Calculated properties

Q: What does r²SCAN give for ScPt2In7 in I4/mmm?
A: The shortest Pt–In bond length is 2.74 Å and the shortest Sc–In bond length is 3.13 Å.

Q: What does r²SCAN give for CuAg4Zn5 in P4/mmm?
A: The shortest Cu–Zn bond length is 2.53 Å and the shortest Ag–Zn bond length is 2.74 Å.

Q: What does r²SCAN give for Y2Ru3Ir in P63/mmc?
A: The shortest Ru–Ru bond length is 2.54 Å, the shortest Ru–Ir bond length is 2.73 Å and the shortest Y–Ru bond length is 3.07 Å.

Task: estimate the r²SCAN result for Mg2TcN3 in P-1.
Answer: shortest Tc–N bond length 1.89 Å and shortest Mg–N bond length 2.09 Å

Q: What does r²SCAN give for La8RuGe2 in C2/m?
A: The shortest La–Ru bond length is 2.86 Å and the shortest La–Ge bond length is 3.15 Å.

Task: estimate the r²SCAN+U result for RbCeCl4 in Pnma.
Answer: shortest Ce–Cl bond length 2.88 Å and shortest Rb–Cl bond length 3.22 Å

Task: estimate the r²SCAN result for Sc10Sn3Sb3 in P-62m.
Answer: shortest Sc–Sb bond length 2.88 Å, shortest Sc–Sn bond length 2.88 Å and shortest Sc–Sc bond length 3.00 Å

Q: What does r²SCAN+U+rVV10 give for Tl4MnCl6 in P4/mnc?
A: The shortest Mn–Cl bond length is 2.49 Å and the shortest Tl–Cl bond length is 3.09 Å.

Task: estimate the r²SCAN+U result for NaNpTaO6 in P-31c.
Answer: shortest Ta–O bond length 1.99 Å, shortest Np–O bond length 2.07 Å and shortest Na–O bond length 2.49 Å

Q: What does r²SCAN give for FeCo3Ir4 in I4/mmm?
A: The shortest Co–Ir bond length is 2.58 Å and the shortest Fe–Ir bond length is 2.61 Å.

Task: estimate the r²SCAN result for Nb2V2GeSi in P4mm.
Answer: shortest V–Si bond length 2.52 Å, shortest V–Ge bond length 2.57 Å, shortest Nb–Si bond length 2.62 Å and shortest Nb–Ge bond length 2.64 Å

Q: What does r²SCAN give for Sr6La4Zn3Ru2O20 in P1?
A: The shortest Ru–O bond length is 1.91 Å, the shortest Zn–O bond length is 1.96 Å, the shortest La–O bond length is 2.27 Å and the shortest Sr–O bond length is 2.40 Å.